Calculations on MoPt4 (space group I4/m, No. 87) with DFT (r2SCAN) yield an elastic tensor component C16 of -35.2 GPa.
With r²SCAN+rVV10, we obtain for Cs3Rb3CdBr8 (space group R-3m, No. 166) a m_e* in the ab plane of 0.53 m₀ and an electron effective mass along [001] of 0.54 m₀.